First-principles data

formula, space group, functional, remark, result
KRuPb2O6, P2_1/c, MACE-MPA-0 (machine-learned potential), doubtful, Voigt–Reuss–Hill shear modulus 25.20 GPa; VRH-averaged elastic modulus E 65.00 GPa; isotropic Poisson ratio (VRH) 0.289; isotropic aggregate V_P 3.501 km s⁻¹; aggregate shear-wave velocity V_S 1.906 km s⁻¹; Debye characteristic temperature from elastic data 253.5 K
RuCo8, I4/mmm, MACE-MPA-0 (machine-learned potential), -, Voigt–Reuss–Hill shear modulus 106.3 GPa; VRH-averaged elastic modulus E 271.3 GPa; C11 366.7 GPa; C12 84.32 GPa; C13 153.9 GPa; C33 295.1 GPa
Ba4SbBr5, C2/m, PBEsol, -, Voigt–Reuss–Hill shear modulus 7.87 GPa; VRH-averaged elastic modulus E 21.10 GPa; isotropic Poisson ratio (VRH) 0.341; isotropic aggregate V_P 2.669 km s⁻¹; aggregate shear-wave velocity V_S 1.312 km s⁻¹
Fe3Co3Ni, R3m, SevenNet-l3i5 (machine-learned potential), -, Voigt–Reuss–Hill shear modulus 101.5 GPa; VRH-averaged elastic modulus E 259.9 GPa; C11 377.0 GPa; C12 126.2 GPa; C13 71.17 GPa; C33 490.5 GPa